We ran PBEsol on the (110) surface of Ta2WAl (space group P4/mmm) (4.7 Å film) and found that its work function φ is 4.94 eV.

We ran HISS on F1 Se1 Y1(112̄0) surface (space group P6₃/mmc) (7.9 Å thin film) and found that its ionization potential (IP) is 6.46 eV.